Formula, Symmetry, Theory, Remark, ΔEf [eV atom⁻¹]
HfSn2PtSe8, P2/m, SCAN, doubtful: it includes the strain energy of another functional's geometry, -0.63